First-principles data

## CaTa₃ON₅ (space group Ama2)
DFT-HSE06 results
calculated Eg (direct): 2.41 eV
calculated Eg (with SOC): 2.14 eV
density: 9.04 g/cm3
E_hull (compound itself excluded from the hull): 65 meV atom⁻¹

## AgCu₂Sc₃TeSe₅(112̄2) slab (space group P31m)
DFT-r2SCAN results
γ_surf: 0.33 J m⁻²

## Cs₂NaAs₃O₉ (space group P2₁3)
DFT-r2SCAN results
shear modulus: 12 GPa
tensile modulus: 28 GPa

## MgSb₂ (space group P2₁/c)
r2SCAN+rVV10 results
calculated energy gap: 0.64 eV

## GaN (space group P4/nmm)
DFT-HSE06 results
calculated energy gap: 2.08 eV
experiment: GaN (P63mc): band gap 3.3 eV (0 K, direct)

## alpha-nickel(II) sulfide, start: r²SCAN
spin-polarised G0W0@r2SCAN (with r2SCAN+U's spin-orbit coupling added) results
QP gap Eg (G0W0/r2SCAN, with spin-orbit interaction): 1.20 eV
CBM exchange splitting Δex (G₀W₀/r²SCAN + SOC): 0.00 eV
energy of the lowest unoccupied d level above the conduction band minimum (G0W0 on r2SCAN, with SOC): 0.00 eV

## Nb₂Ni (space group Fmmm)
r2SCAN, Reuss's bound at 300 K results
r2SCAN-calculated K_Reuss at 300 K: 185.3 GPa

## Hf2SeS2 (space group P3m1)
vdW-DF-cx results
density: 8.01 g/cm3
E_hull (compound itself excluded from the hull): 105 meV atom⁻¹
density of states at the Fermi energy: 0.29 per eV per atom

## Co₃Sn₃Ge₃IrTe₆ (space group R3̄)
DFT-r2SCAN results
shear modulus: 60 GPa
tensile modulus: 145 GPa

## Mo₄Te₅Se₃ (space group Pm)
r2SCAN+rVV10 results
compression modulus: 44 GPa

## In₄Se₃S (space group P6₃mc)
r2SCAN+rVV10 results
lattice thermal conductivity along the most conductive direction at 300 K (BTE, r2SCAN): 11.09 W m⁻¹ K⁻¹

## Li5Nb5WO18 (space group P1), gap: HSE06, wavelength: 546, thickness: 500
r2SCAN with independent particles and HSE06's gap, at long wavelengths results
independent-particle refractive index in the long-wavelength limit: 2.05
Δn(ω→0) in the IPA: 0.246